Simulation summary

## amorphous In-La oxide (In:La = 5:1)
r²SCAN results
remark: a learned potential made the glass; not checked against measurements
share of In atoms with coordination number 4: 2 %
share of In atoms with coordination number 5: 42 %
share of In atoms with coordination number 6: 55 %
share of In atoms with coordination number 7: 1 %